Computed values

We ran r2SCAN on the (001) surface of CsAgCl2 (Cmcm) (11.1 Å film) and found that its average nearest-neighbor distance is 2.793 Å, its distance between the top and bottom atomic planes of the slab is 8.816 Å and its shortest interatomic distance d_min is 2.514 Å.
When a (100) surface slab of Zr₂Ni₂Sb (approximately 10 Å thick, indexed in the ordered unit cell, with Au on the outermost Ni sites) is calculated with PBEsol, the average nearest-neighbor distance is 2.600 Å, the height difference Δz between the highest and lowest atoms is 9.202 Å and the shortest interatomic distance between a substituted site and the remainder of the film is 2.610 Å.
We ran r2SCAN on a (112̄0)-oriented surface of Ru₃Ir (P6̄m2) (film 8.1 angstroms in thickness) and found that its average nearest-neighbor distance is 2.566 Å, its distance between the top and bottom atomic planes of the slab is 6.576 Å and its shortest interatomic distance d_min is 2.531 Å.
We ran r2SCAN on a (1 0 0)-oriented surface of ScAg₈ (I4/mmm) (film 8.6 angstroms in thickness) and found that its average nearest-neighbor distance is 2.857 Å, its distance between the top and bottom atomic planes of the slab is 7.191 Å and its shortest interatomic distance d_min is 2.829 Å.
We ran r2SCAN on a (0 0 1)-oriented surface of LaIrAl₂ (Cmcm) (film 14.6 angstroms in thickness) and found that its average nearest-neighbor distance is 2.611 Å, its distance between the top and bottom atomic planes of the slab is 13.44 Å and its shortest interatomic distance d_min is 2.457 Å.
We ran r2SCAN on the (010) surface of SrLa7 (Immm) (11.4 Å film) and found that its average nearest-neighbor distance is 3.514 Å, its distance between the top and bottom atomic planes of the slab is 10.38 Å and its shortest interatomic distance d_min is 3.376 Å.
We ran r2SCAN on a (112̄0)-oriented surface of InGaNAs (P3m1) (film 3.8 angstroms in thickness) and found that its average nearest-neighbor distance is 2.031 Å, its distance between the top and bottom atomic planes of the slab is 2.938 Å and its shortest interatomic distance d_min is 1.833 Å.
We ran PBEsol on a (1 0 0)-oriented surface of TaRuCo₂ (I4/mmm) (film 5.5 angstroms in thickness) and found that its average nearest-neighbor distance is 2.529 Å, its distance between the top and bottom atomic planes of the slab is 3.736 Å and its shortest interatomic distance d_min is 2.495 Å.
We ran PBEsol on a (101̄0) surface slab of Hf₃RhCo₂Al₃ (approximately 12 Å thick, indexed in the ordered unit cell, with Nb on the outermost Hf sites) and found that its average nearest-neighbor distance is 2.506 Å, its height difference Δz between the highest and lowest atoms is 10.25 Å and its shortest interatomic distance between a substituted site and the remainder of the film is 2.394 Å.
We ran HSE06 on a (1 0 0)-oriented surface of In₄GaN₅ (Imm2) (film 3.4 angstroms in thickness) and found that its average nearest-neighbor distance is 1.954 Å, its distance between the top and bottom atomic planes of the slab is 3.232 Å and its shortest interatomic distance d_min is 1.826 Å.
When the (11-20) surface of PdAuNiSn2 (P3m1) (4.4 Å film) is calculated with r2SCAN, the average nearest-neighbor distance is 2.635 Å, the distance between the top and bottom atomic planes of the slab is 2.617 Å and the shortest interatomic distance d_min is 2.548 Å.
When a (1 0 0)-oriented surface of Pd₄Au₃Sn (I4/mmm) (film 10.4 angstroms in thickness) is calculated with r2SCAN, the average nearest-neighbor distance is 2.747 Å, the distance between the top and bottom atomic planes of the slab is 8.768 Å and the shortest interatomic distance d_min is 2.653 Å.
We ran r2SCAN on the (11-20) surface of RbK5As2 (P3m1) (14.4 Å film) and found that its average nearest-neighbor distance is 3.365 Å, its distance between the top and bottom atomic planes of the slab is 14.44 Å and its shortest interatomic distance d_min is 3.230 Å.
We ran HSE06+D3 on a sheet of SrTl2O2 (R-3m) (2 layers) and found that its average nearest-neighbor distance is 2.546 Å, its height difference Δz between the highest and lowest atoms is 15.22 Å and its average layer-to-layer distance is 9.284 Å.
When a (1 0 1)-oriented surface of rubidium hexabromotellurate (I4/m) (film 6.2 angstroms in thickness) is calculated with HSE06, the average nearest-neighbor distance is 2.896 Å, the distance between the top and bottom atomic planes of the slab is 3.156 Å and the shortest interatomic distance d_min is 2.705 Å.
When a (1 1 0)-oriented surface of RuIr₂Co (P4/mmm) (film 3.8 angstroms in thickness) is calculated with PBEsol, the average nearest-neighbor distance is 2.443 Å, the distance between the top and bottom atomic planes of the slab is 1.732 Å and the shortest interatomic distance d_min is 2.431 Å.